Calculated properties

formula  space group  functional  E_f [eV atom⁻¹]
chalcopyrite ZnSnN2  -  PET-OMat-S (machine-learned potential)  -0.02
tetragonal Ti5MoCo4  P4/mmm, #123  r²SCAN+rVV10  -0.25